Calculated properties

According to DD-r²SCANH with spin-orbit coupling, tetragonal LiIn2AsSe2 [I-4m2] has a lowest direct band-to-band transition energy minus band gap in DD-r2SCANH of 0.00 eV.
According to DD-r²SCANH with spin-orbit coupling, orthorhombic Na5TlO4 [Pbca] has a lowest direct band-to-band transition energy minus band gap in DD-r2SCANH of 0.00 eV.